## fluorinated α-phase Al2O3(0001) with 15.3 F per square nanometre, reaction Al(acac)2* + F* → Al vacancy + AlF(acac)2(g) at a top Al atom (originally bonded to 3 O and 3 F), lateral cell area of 1.37 nm²
HSE06-D3(BJ)//r²SCAN+rVV10 results
remark: not checked against measurements; a state may be metastable
ΔE_des of the etch product: 2.13 eV

## amorphous MoO3 with 4.1 OH per nm² (a model of molybdenum's native oxide), reaction O-H* + Ru(tmm)(CO)3 → O-Ru(CO)3(tmm·H)* (Ru(tmm)(CO)3 = tricarbonyl(trimethylenemethane)ruthenium), 1.46 nm² cell
HSE06-D3(BJ)//r²SCAN+rVV10 results
remark: r2SCAN+rVV10 missed its lab check on barriers; one patch of a glass that a learned potential made
energy barrier with respect to the adsorbed state: 0.70 eV
ETS − E(separated reactants): -0.02 eV

## o-ZrO2 (Pca2₁, polar), pinned to the (001) surface mesh of the polar phase at -2% biaxial strain, own lowest-energy film orientation
DFT (LDA) results
remark: not checked against measurements
energy relative to the polar o-phase (Pca2_1) film: -24.1 meV per formula unit

## 4H-SiC in P63mc, As on Si's site next to O on C's site, 4H polytype, charge +2, spin 1/2, on the hexagonal site of C and the quasi-cubic site of Si, about Cs symmetry, nucleus: C with 4 Si at 1.86 to 1.90 Å, 4.62 Å from the atom with the most spin, mean of 2 alike
DFT-HSE06 results
¹³C Fermi contact term a: 12.7 MHz
dipolar ¹³C hyperfine coupling constant T (A∥ = a_iso + 2T): 1.78 MHz
site spin magnetisation (Voronoi-cell integration): 0.018 electrons
Ns↑ − Ns↓ in the atom's PAW sphere: 0.002 electrons
atomic p spin population ρp (PAW sphere): 0.009 electrons

## vapor-phase H2O addition to RuO4 producing RuO3(OH)2
transition-state theory with Eckart tunneling on ωB97M-V//ωB97X-D3(BJ) results
remark: not checked against measurements; may be far slower at low pressure
log₁₀ of the rate coefficient in cm³ molecule⁻¹ s⁻¹ at 100 °C in the high-pressure limit: -31.4
log₁₀ of the rate coefficient in cm³ molecule⁻¹ s⁻¹ at 200 °C in the high-pressure limit: -27.5
log₁₀ of the rate coefficient in cm³ molecule⁻¹ s⁻¹ at 300 °C in the high-pressure limit: -24.8
log₁₀ of the rate coefficient in cm³ molecule⁻¹ s⁻¹ at 400 °C in the high-pressure limit: -23.0

## germanium-I, substitutional sulfur atom adjacent to hydrogen at an interstitial site (S_Ge–H_i), +1 charge state, lattice parameters fixed at experimental values
DFT-r2SCAN results
avg. Bader charge (4 Ge sites, 2.6 Å from defect center): 0.25 e
avg. Bader charge (7 Ge sites, 4.0 Å from defect center): 0.00 e
avg. Bader charge (3 Ge sites, 4.2 Å from defect center): 0.03 e
avg. Bader charge (3 Ge sites, 4.8 Å from defect center): 0.01 e

## bare α-quartz SiO2(0001), closed by siloxane bridges, etch step (*O)4Si + HF(g) + NH3(g) → (*O)3SiF + *OH + NH3(g) (HF breaking the Si-O back bond, with NH3 as the proton's relay), 1.44 nm² cell
r²SCAN+rVV10 results
remark: the saddle covers only part of the step
outward dipole moment of the cell at the TS relative to the unreacted surface: 0.65 e Å

## Si0.5Ge0.5(100)-(2×1), with one H on each dimer atom, etch step (*Si)SiF3 + HF(g) → *SiH + SiF4(g) (HF breaking the last Si-Si back bond; once the site has reacted with 2 HF), at the Si that starts bonded to F at 1.58, F at 1.59, F at 1.59 and Si at 2.33 Å, whose 2.33 Å bond breaks, 1.22 nm² cell
HSE06-D3(BJ)//r²SCAN+rVV10 with a ωB97M-V cluster correction results
remark: r2SCAN+rVV10 missed its lab check on barriers; may include the relief of strain in an etched pit; one random arrangement of the alloy
reverse barrier from the adsorbed products: 3.16 eV

## bare (111)-oriented platinum surface, ordered monolayer of the thiol C8H18S (R-SH → RS* + ½ H2, R = octyl), grafting density 4.28 molecules/nm², 2 per simulation cell
rev-vdW-DF2 results
N_gauche in the tails: 0 per cell
mean molecule–substrate bond count: 2 per molecule
average distance from the adsorbate's S to the surface Pt atoms it is bonded to: 2.31 angstrom

## amorphous InGaZnO4 (cooled at 3 K/ps), Ga atom (bonded to 4 O; 3.72 Å from the defect) at an O vacancy (charge 0; the missing O was bonded to 1 Ga and 2 Zn; nearest metals Ga at 1.4 Å, Zn at 1.8 Å, Zn at 1.9 Å, Ga at 2.9 Å and Ga at 3.0 Å)
LAK on r²SCAN geometries results
remark: such values missed their lab check; a learned potential made the glass
NQCC C_Q for Ga-71: -10.2 MHz

## gaseous TiCl2(NH2)2, name: diamidodichlorotitanium
ωB97X-D3(BJ) results
zero-point vibrational energy (ZPVE): 1.440 eV

## Ar + Pt system (two neutral atoms in free space), most stable electronic state found within the spin-unrestricted approach
scalar-relativistic LDA results
remark: unlike r2SCAN's
Nα − Nβ at R = 2.4 Å: 0.00
Nα − Nβ at R = 2.6 Å: 0.00

## amorphous In-Ga-Zn-O (In:Ga:Zn = 1:4:1), O atom (neighbours Ga at 1.84 Å (which has 3 O), Ga at 1.84 Å (4 O), Ga at 2.06 Å (5 O); 2.89 Å from the defect) at an O vacancy (charge +1; the missing O was bonded to 1 In and 2 Ga; nearest metals Ga at 1.5 Å, Ga at 1.8 Å, In at 2.2 Å, Ga at 3.4 Å and In at 3.4 Å)
DFT-r2SCAN results
remark: not checked against measurements; a learned potential made the glass; this form is never the stable one in HSE06
oxygen-17 isotropic hyperfine coupling (HFC): -48.0 MHz
¹⁷O HFC tensor principal value of least magnitude: -38.0 MHz
intermediate-magnitude principal value of the ¹⁷O hyperfine tensor: -38.7 MHz
oxygen-17 principal hyperfine parameter A of largest magnitude: -67.4 MHz

## gaseous WF4(OH), name: tetrafluoro(hydroxo)tungsten
B2GP-PLYP-D3(BJ)//ωB97X-D3(BJ) results
remark: not checked against measurements; a ground state's spin is unsure
EA_ad: 1.83 eV
E(neutral) − E(anion) at the anion's equilibrium geometry: 2.52 eV

## P21/c-phase Hf0.5Zr0.5O2 doped with silicon (3.12% of cations) and containing uncompensated oxygen vacancies (1.56% of oxygen sites), fully relaxed, single Zr16Hf15SiO63 SQS
DFT-PBEsol results
remark: not checked against measurements
energy referenced to the polar Pca21 structure: -39.5 meV per formula unit

## gaseous ZrO(OH)⁻, singlet, anion of: hydroxooxozirconium
ωB97X-D3(BJ) results
ω_1 (harmonic, 6 modes in ascending order): 180 cm⁻¹
ω_2 (harmonic, 6 modes in ascending order): 384 cm⁻¹
ω_3 (harmonic, 6 modes in ascending order): 494 cm⁻¹
ω_4 (harmonic, 6 modes in ascending order): 606 cm⁻¹
ω_5 (harmonic, 6 modes in ascending order): 925 cm⁻¹
ω_6 (harmonic, 6 modes in ascending order): 3944 cm⁻¹